| compound | system | theory | remark | result |
|---|---|---|---|---|
| an isolated pair of neutral Ne and Pd atoms | lowest electronic state found, classical scattering by the repulsive part of the potential, by centre-of-mass energy | scalar-relativistic CCSD(T) | not checked against measurements | diffusion cross section at 100 eV 3.19 Å²; diffusion cross section at 300 eV 1.88 Å²; diffusion cross section at 1000 eV 0.941 Å²; diffusion cross section at 3000 eV 0.443 Å² |
| an isolated pair of neutral B and Os atoms | lowest electronic state found, classical scattering by the repulsive part of the potential, by centre-of-mass energy | scalar-relativistic PBE0 | not checked against measurements | diffusion cross section at 100 eV 2.49 Å²; diffusion cross section at 300 eV 1.48 Å²; diffusion cross section at 1000 eV 0.721 Å²; diffusion cross section at 3000 eV 0.330 Å² |
| single gas-phase pair of neutral Br and Hf atoms | lowest electronic state found, classical scattering by the repulsive part of the potential, by centre-of-mass energy | scalar-relativistic ωB97M-V | not checked against measurements | diffusion cross section at 100 eV 4.96 Å²; diffusion cross section at 300 eV 3.12 Å²; diffusion cross section at 1000 eV 1.74 Å²; diffusion cross section at 3000 eV 0.969 Å² |
| single gas-phase pair of neutral Co and Ge atoms | lowest electronic state found, classical scattering by the repulsive part of the potential, by centre-of-mass energy | scalar-relativistic LDA | not checked against measurements | diffusion cross section at 100 eV 3.50 Å²; diffusion cross section at 300 eV 2.24 Å²; diffusion cross section at 1000 eV 1.19 Å²; diffusion cross section at 3000 eV 0.603 Å² |
| single gas-phase pair of neutral Se and Bi atoms | lowest electronic state found, classical scattering by the repulsive part of the potential, by centre-of-mass energy | scalar-relativistic r2SCAN | not checked against measurements | diffusion cross section at 100 eV 5.31 Å²; diffusion cross section at 300 eV 3.41 Å²; diffusion cross section at 1000 eV 1.94 Å²; diffusion cross section at 3000 eV 1.06 Å² |
| single gas-phase pair of neutral Cu and Cd atoms | lowest electronic state found, classical scattering by the repulsive part of the potential, by centre-of-mass energy | scalar-relativistic ωB97M-V | not checked against measurements | diffusion cross section at 100 eV 4.38 Å²; diffusion cross section at 300 eV 2.75 Å²; diffusion cross section at 1000 eV 1.48 Å²; diffusion cross section at 3000 eV 0.796 Å² |
| an isolated pair of neutral Sr and Pt atoms | lowest electronic state found, classical scattering by the repulsive part of the potential, by centre-of-mass energy | scalar-relativistic ωB97M-V | not checked against measurements | diffusion cross section at 100 eV 4.99 Å²; diffusion cross section at 300 eV 3.32 Å²; diffusion cross section at 1000 eV 1.93 Å²; diffusion cross section at 3000 eV 1.07 Å² |
| single gas-phase pair of neutral Te and Lu atoms | lowest electronic state found, classical scattering by the repulsive part of the potential, by centre-of-mass energy | scalar-relativistic ωB97M-V | not checked against measurements | diffusion cross section at 100 eV 5.71 Å²; diffusion cross section at 300 eV 3.63 Å²; diffusion cross section at 1000 eV 2.05 Å²; diffusion cross section at 3000 eV 1.15 Å² |
| an isolated pair of neutral F and Sc atoms | lowest electronic state found, classical scattering by the repulsive part of the potential, by centre-of-mass energy | scalar-relativistic LDA | not checked against measurements | diffusion cross section at 100 eV 2.14 Å²; diffusion cross section at 300 eV 1.26 Å²; diffusion cross section at 1000 eV 0.608 Å²; diffusion cross section at 3000 eV 0.248 Å² |
| an isolated pair of neutral Cr and Sn atoms | lowest electronic state found, classical scattering by the repulsive part of the potential, by centre-of-mass energy | scalar-relativistic r2SCAN | not checked against measurements | diffusion cross section at 100 eV 4.55 Å²; diffusion cross section at 300 eV 2.76 Å²; diffusion cross section at 1000 eV 1.44 Å²; diffusion cross section at 3000 eV 0.758 Å² |
| single gas-phase pair of neutral Cr and Ru atoms | lowest electronic state found, classical scattering by the repulsive part of the potential, by centre-of-mass energy | scalar-relativistic CCSD(T) | not checked against measurements; less sure, as one determinant describes the pair poorly | diffusion cross section at 100 eV 3.58 Å²; diffusion cross section at 300 eV 2.34 Å²; diffusion cross section at 1000 eV 1.35 Å²; diffusion cross section at 3000 eV 0.709 Å² |
| single gas-phase pair of neutral Be and Ga atoms | lowest electronic state found, classical scattering by the repulsive part of the potential, by centre-of-mass energy | scalar-relativistic ωB97M-V | not checked against measurements | diffusion cross section at 100 eV 1.88 Å²; diffusion cross section at 300 eV 0.981 Å²; diffusion cross section at 1000 eV 0.410 Å²; diffusion cross section at 3000 eV 0.160 Å² |
| single gas-phase pair of neutral Al and Ir atoms | lowest electronic state found, classical scattering by the repulsive part of the potential, by centre-of-mass energy | scalar-relativistic CCSD(T) | not checked against measurements | diffusion cross section at 100 eV 3.86 Å²; diffusion cross section at 300 eV 2.39 Å² |
| an isolated pair of neutral Ag and I atoms | lowest electronic state found, classical scattering by the repulsive part of the potential, by centre-of-mass energy | scalar-relativistic Hartree-Fock | not checked against measurements | diffusion cross section at 100 eV 5.46 Å²; diffusion cross section at 300 eV 3.61 Å²; diffusion cross section at 1000 eV 2.05 Å²; diffusion cross section at 3000 eV 1.11 Å² |
| an isolated pair of neutral Xe and Ir atoms | lowest electronic state found, classical scattering by the repulsive part of the potential, by centre-of-mass energy | scalar-relativistic CCSD(T) | not checked against measurements | diffusion cross section at 100 eV 5.82 Å²; diffusion cross section at 300 eV 3.86 Å²; diffusion cross section at 1000 eV 2.24 Å²; diffusion cross section at 3000 eV 1.26 Å² |
| single gas-phase pair of neutral Al and Pt atoms | lowest electronic state found, classical scattering by the repulsive part of the potential, by centre-of-mass energy | scalar-relativistic CCSD(T) | not checked against measurements | diffusion cross section at 100 eV 3.90 Å²; diffusion cross section at 300 eV 2.43 Å² |